Simulation summary

Crystal & Space group & Case & Theory & Result & experiment \\
\hline
LaSc$_{3}$Si$_{3}$ & P$\bar{1}$, no. 2 & - & r2SCAN & density ρ 4.01 g/cm³; decomposition energy (negative if stable) 33 meV atom⁻¹; crystal binding energy relative to isolated atoms 5.09 eV atom⁻¹; total density of states (TDOS) at E$_{F}$ 0.68 per eV per atom & - \\
Ag$_{3}$NiNbO$_{5}$ & P$\bar{1}$, no. 2 & - & r2SCAN+U & density ρ 6.81 g/cm³; decomposition energy (negative if stable) 43 meV atom⁻¹ & - \\
C$_{2}$OF$_{6}$ & C2, no. 5 & - & optB86b-vdW & density ρ 2.34 g/cm³; decomposition energy (negative if stable) 64 meV atom⁻¹ & - \\
TiGe & Cmcm, no. 63 & no spin & r2SCAN & density ρ 6.26 g/cm³; crystal binding energy relative to isolated atoms 4.91 eV atom⁻¹; total density of states (TDOS) at E$_{F}$ 0.453 per eV per atom & TiGe (orthorhombic, Pmm2): density = 5.86 g/cm³ \\
TaCoSi$_{2}$ & P1, no. 1 & - & r2SCAN & density ρ 9.58 g/cm³; decomposition energy (negative if stable) 80 meV atom⁻¹; crystal binding energy relative to isolated atoms 5.98 eV atom⁻¹; total density of states (TDOS) at E$_{F}$ 0.39 per eV per atom & - \\
tetragonal silver indium sulfide & - & - & r2SCAN & density ρ 4.84 g/cm³; decomposition energy (negative if stable) -31 meV atom⁻¹; crystal binding energy relative to isolated atoms 3.37 eV atom⁻¹ & density = 5 g/cm³ (chalcopyrite, X-ray) \\
BaTa3Zn5 & P-3m1 & - & r2SCAN & density ρ 8.94 g/cm³; decomposition energy (negative if stable) 42 meV atom⁻¹; total density of states (TDOS) at E$_{F}$ 0.53 per eV per atom & - \\
Ti8Pt9Ge8 & F-43m & no spin & r2SCAN & density ρ 10.44 g/cm³; crystal binding energy relative to isolated atoms 5.63 eV atom⁻¹; total density of states (TDOS) at E$_{F}$ 0.118 per eV per atom & - \\
ZrMnSi2 & Immm & - & r2SCAN & density ρ 5.67 g/cm³; decomposition energy (negative if stable) 8 meV atom⁻¹; crystal binding energy relative to isolated atoms 5.21 eV atom⁻¹; total density of states (TDOS) at E$_{F}$ 0.36 per eV per atom & - \\
Mo9Mn3C4 & P63/mmc & - & r2SCAN & density ρ 8.49 g/cm³; decomposition energy (negative if stable) 159 meV atom⁻¹; crystal binding energy relative to isolated atoms 5.62 eV atom⁻¹; total density of states (TDOS) at E$_{F}$ 0.57 per eV per atom & - \\
NiPd$_{6}$In & Fm$\bar{3}$m, no. 225 & - & r2SCAN & density ρ 11.22 g/cm³ & - \\
NbBi$_{2}$Sb & C2/m, no. 12 & - & r2SCAN+rVV10 & density ρ 9.78 g/cm³; decomposition energy (negative if stable) 141 meV atom⁻¹; crystal binding energy relative to isolated atoms 3.71 eV atom⁻¹; total density of states (TDOS) at E$_{F}$ 0.49 per eV per atom & - \\
As$_{4}$Te$_{4}$ & C2/c, no. 15 & no spin & r2SCAN+rVV10 & density ρ 5.41 g/cm³; crystal binding energy relative to isolated atoms 2.71 eV atom⁻¹; total density of states (TDOS) at E$_{F}$ 0.036 per eV per atom & - \\
GeC & P21/m & - & r2SCAN+rVV10 & density ρ 4.31 g/cm³; crystal binding energy relative to isolated atoms 5.78 eV atom⁻¹; total density of states (TDOS) at E$_{F}$ 0.005 per eV per atom & - \\
Y3SbO6 & I213 & - & r2SCAN & density ρ 5.30 g/cm³; decomposition energy (negative if stable) 128 meV atom⁻¹; crystal binding energy relative to isolated atoms 6.37 eV atom⁻¹ & - \\
Cu$_{2}$MgO$_{4}$ & Fd$\bar{3}$m, no. 227 & - & r2SCAN+U & density ρ 5.01 g/cm³ & - \\